Computed values

## Hf5CN4 [I4/m, No. 87]
LAK results
density of states within about 0.4 eV of the Fermi level: 0.263 states/eV per atom

## Na2Cu2TeO6 [C2/m, No. 12], neutral Cu monovacancy, 33-atom cell
DFT (r2SCAN) results
mean outward shift of the defect site's first shell of neighbours: 0.233 Å
largest shift of a host atom: 0.352 Å

## ordered InP0.5As0.5 [P-4m2, No. 115], Pb substituting for In, 6.25% Pb
DFT (PBE) results
remark: doubtful
net spin moment of the cell: 0.499 μB
largest spin moment on one atom: 0.047 μB

## ordered Mg0.6Zn0.4O [R-3m, No. 166]
DFT (PBEsol) results
bulk modulus: 168 GPa

## IrGe [Pnma, No. 62], (001)-oriented surface, 9.4 Å film
DFT (PBEsol) results
surface energy: 1.73 J/m²

## rhombohedral NaNbO3 [R3c, No. 161], (11-20)-oriented surface, 10.8 Å film
DFT (PBE) results
remark: doubtful: it includes the strain energy of another functional's geometry
surface energy: 0.77 J/m²

## HfSiS [P4/nmm, No. 129]
DFT (PBE) results
highest zone-centre vibration of the computed cell: 413.8 cm⁻¹

## CaBe2Ge2 [Cmme], Ga substituting for Ge (5-fold site), 1 in 12
PET-OMAD-S (machine-learned potential) results
substitution energy: 0.62 eV

## ordered Hf0.25Zr0.5Ti0.25N [P2/m, No. 10]
DFT (PBE) results
density of states within about 0.4 eV of the Fermi level: 0.372 states/eV per atom

## ordered WS1.75Se0.25 [Pm, No. 6], P substituting for S (site 2 of 7), 14.3% P
PBE+D3(BJ) results
calculated widest gap near the Fermi level: 0.402 eV
calculated gap between filled and empty levels: 0.000 eV

## Si2CGe [P3m1], neutral Si-on-Ge antisite (site 1 of 3), 36-atom cell, from the pure elements
DFT (PBE) results
formation energy: -0.29 eV

## Al6As5Sb [P3m1, No. 156], Sn substituting for As (site 2 of 5), 1 in 20
DFT (PBE) results
remark: doubtful: the moment doesn't fit the electron count, so bands are partly filled on this k-mesh
calculated widest gap near the Fermi level: 0.462 eV
calculated gap between filled and empty levels: 0.000 eV